First-principles data

Task: estimate the DFT-r2SCAN result for an In atom (bonded to 5 O; 3.66 Å from the defect) at an O vacancy (charge 0; the missing O was bonded to 3 In; nearest metals In at 2.1 Å, In at 2.2 Å, In at 2.8 Å, In at 3.6 Å and In at 3.6 Å) in amorphous InGaZnO_x (In/Ga/Zn molar ratio 10/1/1) (remark: not checked against measurements; a learned potential made the glass; it may ionize in a larger cell; includes a lasting rearrangement of the glass; with the core hole its sign may differ).
Answer: initial-state In 1s core-level binding energy shift relative to the In average in the defect-free film 0.23 eV and In 1s binding energy shift without final-state effects, relative to the same atom in the absence of the defect 0.12 eV

Q: What does DFT-r2SCAN give for an In atom (neighbours O at 2.19, 2.20, 2.20, 2.29 and 2.63 Å; H at 1.76 Å; nearest metal Zn at 3.03 Å; 1.76 Å from the defect) at an O vacancy holding two H (charge 0; as two H on metals; the missing O was bonded to 2 In and 2 Zn; nearest metals In at 2.0 Å, Zn at 2.0 Å, Zn at 2.2 Å, In at 2.7 Å and Ga at 3.3 Å) in amorphous InGaZnO4 generated with a cooling rate of 3 K/ps (remark: not checked against measurements; a learned potential made the glass; with the core hole its sign may differ)?
A: The initial-state In 1s core-level binding energy shift relative to the In average in the defect-free film is 0.69 eV and the In 1s binding energy shift without final-state effects, relative to the same atom in the absence of the defect is 0.35 eV.

Task: estimate the DFT-r2SCAN result for an In atom (bonded to 5 O; 3.36 Å from the defect) at an O vacancy (charge +2; the missing O was bonded to 2 In and 1 Ga; nearest metals Ga at 1.8 Å, In at 2.0 Å, In at 2.5 Å, In at 3.4 Å and Zn at 3.5 Å) in amorphous In-Ga-Zn oxide (In:Ga:Zn = 3:1:1) (remark: not checked against measurements; a learned potential made the glass; includes a lasting rearrangement of the glass; without the cell's charged background, about 0.2 eV higher per unit of positive charge; with the core hole its sign may differ).
Answer: initial-state In 1s core-level binding energy shift relative to the In average in the defect-free film 0.64 eV and In 1s binding energy shift without final-state effects, relative to the same atom in the absence of the defect 0.33 eV

Task: estimate the DFT-r2SCAN result for an In atom (bonded to 5 O; 3.91 Å from the defect) at an O vacancy (charge 0; the missing O was bonded to 2 In and 2 Zn; nearest metals Zn at 1.6 Å, Zn at 1.7 Å, In at 2.0 Å, In at 2.3 Å and Ga at 3.3 Å) in amorphous InGaZnO_x (In/Ga/Zn molar ratio 5/1/3) (remark: not checked against measurements; a learned potential made the glass; the structure isn't a minimum in HSE06; with the core hole its sign may differ).
Answer: initial-state In 1s core-level binding energy shift relative to the In average in the defect-free film -0.20 eV and In 1s binding energy shift without final-state effects, relative to the same atom in the absence of the defect 0.00 eV

Task: estimate the DFT-r2SCAN result for an In atom (neighbours O at 2.06, 2.10, 2.11, 2.11 and 2.28 Å; nearest metal Zn at 2.99 Å; 2.26 Å from the defect) at an O vacancy (charge +2; the missing O was bonded to 4 In; nearest metals In at 2.3 Å, In at 2.5 Å, In at 2.6 Å, Zn at 3.2 Å and In at 3.4 Å) in amorphous InGaZnO_x (In/Ga/Zn molar ratio 4/2/3) (remark: not checked against measurements; a learned potential made the glass; without the cell's charged background, about 0.2 eV higher per unit of positive charge; with the core hole its sign may differ).
Answer: initial-state In 1s core-level binding energy shift relative to the In average in the defect-free film -0.09 eV and In 1s binding energy shift without final-state effects, relative to the same atom in the absence of the defect 0.33 eV

Task: estimate the DFT-r2SCAN result for an In atom (bonded to 5 O; 3.77 Å from the defect) at an O vacancy holding one H (charge +1; as H on metal; the missing O was bonded to 1 In, 2 Ga and 1 Zn; nearest metals Ga at 1.8 Å, Zn at 1.8 Å, In at 2.2 Å, Ga at 2.9 Å and In at 3.7 Å) in amorphous InGaZnO_x (In/Ga/Zn molar ratio 2/1/1) (remark: not checked against measurements; a learned potential made the glass; without the cell's charged background, about 0.2 eV higher per unit of positive charge; with the core hole its sign may differ).
Answer: initial-state In 1s core-level binding energy shift relative to the In average in the defect-free film 0.02 eV and In 1s binding energy shift without final-state effects, relative to the same atom in the absence of the defect -0.20 eV

Task: estimate the DFT-r2SCAN result for an In atom (bonded to 6 O; to 5 O without the defect; 2.95 Å from the defect) at an O vacancy (charge +2; the missing O was bonded to 3 In; nearest metals In at 1.9 Å, In at 2.2 Å, In at 2.5 Å, In at 3.0 Å and In at 3.2 Å) in a-In-Zn-O (cation ratio In:Zn = 2:1) (remark: not checked against measurements; a learned potential made the glass; without the cell's charged background, about 0.2 eV higher per unit of positive charge; with the core hole its sign may differ).
Answer: initial-state In 1s core-level binding energy shift relative to the In average in the defect-free film -0.07 eV and In 1s binding energy shift without final-state effects, relative to the same atom in the absence of the defect -0.10 eV

Task: estimate the DFT-r2SCAN result for an In atom (bonded to 5 O; 2.91 Å from the defect) at an O vacancy (charge +2; the missing O was bonded to 3 Ga; nearest metals Ga at 1.6 Å, Ga at 2.0 Å, Ga at 2.1 Å, In at 2.9 Å and Ga at 3.6 Å) in a-In-Ga-O (cation ratio In:Ga = 1:5) (remark: not checked against measurements; a learned potential made the glass; without the cell's charged background, about 0.2 eV higher per unit of positive charge; with the core hole its sign may differ).
Answer: initial-state In 1s core-level binding energy shift relative to the In average in the defect-free film 0.22 eV and In 1s binding energy shift without final-state effects, relative to the same atom in the absence of the defect 0.31 eV

Task: estimate the DFT-r2SCAN result for an In atom (bonded to 6 O; 3.14 Å from the defect) at interstitial H (charge +1; as a hydroxyl; nearest metals Ga at 2.5 Å, In at 2.7 Å, In at 2.8 Å, Ga at 3.1 Å and In at 3.1 Å) in a-In-Ga-O (cation ratio In:Ga = 2:1) (remark: not checked against measurements; a learned potential made the glass; includes a lasting rearrangement of the glass; without the cell's charged background, about 0.2 eV higher per unit of positive charge; with the core hole its sign may differ).
Answer: initial-state In 1s core-level binding energy shift relative to the In average in the defect-free film -0.01 eV and In 1s binding energy shift without final-state effects, relative to the same atom in the absence of the defect 0.08 eV

Q: What does DFT-r2SCAN give for an In atom (bonded to 6 O; 2.73 Å from the defect) at an O vacancy with one H 2.2 Å away (charge -1; as H on metal; the missing O was bonded to 2 In and 1 Zn; the metals nearest to the vacant site are In at 1.6 Å, In at 1.8 Å, Zn at 2.3 Å, In at 3.2 Å and In at 3.3 Å) in a-In-Zn-O (cation ratio In:Zn = 1:1) (remark: not checked against measurements; a learned potential made the glass; the structure isn't a minimum in HSE06; it may ionize in a larger cell; metals trap two of the electrons, and in HSE06 such forms are almost never as stable as charge +1; without the cell's charged background, about 0.2 eV higher per unit of positive charge; with the core hole its sign may differ)?
A: The initial-state In 1s core-level binding energy shift relative to the In average in the defect-free film is -0.49 eV and the In 1s binding energy shift without final-state effects, relative to the same atom in the absence of the defect is 0.14 eV.

Task: estimate the DFT-r2SCAN result for an In atom (bonded to 5 O and 1 H; to 6 O without the defect; 2.24 Å from the defect) at an O vacancy holding one H (charge +1; as H on metal; the missing O was bonded to 4 In; nearest metals In at 2.0 Å, In at 2.2 Å, In at 2.2 Å, In at 2.3 Å and Ga at 3.3 Å) in amorphous In-Ga-Zn oxide (In:Ga:Zn = 3:2:1) (remark: not checked against measurements; a learned potential made the glass; without the cell's charged background, about 0.2 eV higher per unit of positive charge; with the core hole its sign may differ).
Answer: initial-state In 1s core-level binding energy shift relative to the In average in the defect-free film 0.06 eV and In 1s binding energy shift without final-state effects, relative to the same atom in the absence of the defect 0.45 eV

Task: estimate the DFT-r2SCAN result for an In atom (bonded to 6 O; 3.83 Å from the defect) at interstitial H (charge -1; as a hydroxyl; nearest metals In at 2.7 Å, In at 2.8 Å, In at 2.9 Å, In at 3.2 Å and In at 3.7 Å) in In2O3 with an amorphous structure (remark: not checked against measurements; a learned potential made the glass; metals trap two of the electrons, and in HSE06 such forms are almost never as stable as charge +1; without the cell's charged background, about 0.2 eV higher per unit of positive charge; with the core hole its sign may differ).
Answer: initial-state In 1s core-level binding energy shift relative to the In average in the defect-free film -0.16 eV and In 1s binding energy shift without final-state effects, relative to the same atom in the absence of the defect 0.10 eV